{"formula": "HfAgGa2", "sg": "P4/mmm", "xc": "SCAN", "near-Fermi-level density of states (DOS, window half-width ≈ 0.2 eV) [states/eV per atom]": 0.297}
{"formula": "Ca2AsPS6", "sg": "R3", "case": "+0.5% biaxial strain in the (0001) plane", "xc": "HSE06+D3", "calculated Eg^dir [eV]": 3.549, "E_strained − E_unstrained [meV per atom]": 0.215, "direction-averaged in-plane stress σip (positive for tension) [GPa]": 0.375}
{"formula": "Cd4ZnSeTe4", "sg": "I-4m2", "case": "-2.25% biaxial strain in the (001) plane, other dimensions held", "xc": "HSE06", "nearest-neighbor distance averaged over all atoms [Å]": 2.702, "shortest center-to-vertex distance in the Cd coordination polyhedron [Å]": 2.651, "first-shell Cd bond distance (max.) [Å]": 2.789}
{"formula": "Mg2TeF2", "sg": "I4/mmm", "xc": "r2SCAN", "enthalpy of formation [eV atom⁻¹]": -2.47}
{"formula": "CdIn2SiAsP3", "sg": "Cm", "xc": "PET-OMAD-S (machine-learned potential)", "enthalpy of formation [eV atom⁻¹]": -0.19}
{"formula": "Ti2InC", "sg": "P63/mmc", "case": "-0.75% uniaxial strain along [0001]", "xc": "HSE06", "cell volume per atom [Å³/atom]": 14.8}
{"formula": "Al2SbAs", "sg": "P4/mmm", "xc": "PET-OMat-S (machine-learned potential)", "remark": "without LO-TO splitting", "maximum zone-center phonon frequency (no LO-TO splitting) [cm⁻¹]": 262}
{"formula": "YAg2Zn2", "sg": "I4/mmm", "xc": "SevenNet-l3i5 (machine-learned potential)", "remark": "without LO-TO splitting", "maximum zone-center phonon frequency (no LO-TO splitting) [cm⁻¹]": 224}
{"formula": "ZrGeSb", "sg": "P4/nmm", "case": "-1% uniaxial strain along [001]", "xc": "r²SCAN+SOC", "cell volume per atom [Å³/atom]": 21.1}
{"formula": "Sr4Cd4SiGe3", "sg": "I4mm", "xc": "r2SCAN", "cell volume per atom [Å³/atom]": 26.2}
{"formula": "MgSe", "sg": "R3m", "case": "+2% uniaxial strain along [1-100]", "xc": "HSE06", "calculated Eg^dir [eV]": 3.555, "expt.": "unstrained MgSe (zincblende, F-43m): band gap 4.0 eV"}
{"formula": "BaCu2HfS4", "sg": "I222", "xc": "GW (G₀W₀@r²SCAN)", "calculated electronic band gap [eV]": 2.17}
{"formula": "In3GaAl2N6", "sg": "P3m1", "case": "-2.4% biaxial strain in the (0001) plane", "xc": "HSE06", "cell volume per atom [Å³/atom]": 12.6}
{"formula": "RuCo3Al4", "sg": "P4/mmm", "xc": "mBEEF", "near-Fermi-level density of states (DOS, window half-width ≈ 0.2 eV) [states/eV per atom]": 0.272}
{"formula": "BeOsSi", "sg": "I4mm", "xc": "MACE-MPA-0 (machine-learned potential)", "bulk modulus [GPa]": 275}
{"formula": "Nb3TiC4", "sg": "Cmmm", "xc": "HSE06", "calculated electronic band gap [eV]": 0.00}